Calculated properties

- tetragonal La-Sc-Pd compound LaSc2Pd2 in I4/mmm, no. 139: r2SCAN volume 23.2 Å³ per atom
- trigonal B2F2O3Sn in P31m, no. 157: r2SCAN shifted to the HSE06 gap refractive index at 589 nm (across c) 1.84, refractive index at 589 nm (along c) 1.82